Ba2Pb (space group Pnma), (001) surface, 21.2 Å film by PBEsol → specific surface energy 0.7 J/m2
FeNi6 (space group R-3), (10-11) surface, 8.2 Å film by EAM (force field) → specific surface energy 2.1 J/m2
KIBr2 (space group R-3m), (10-10) facet, 9.1 Å film by PBEsol → specific surface energy 0.1 J/m2
Sc-Cu-Sn compound Sc2Cu2Sn (space group P4/mbm), (1 0 0) facet, 3.5 Å film by r2SCAN → specific surface energy 1.5 J/m2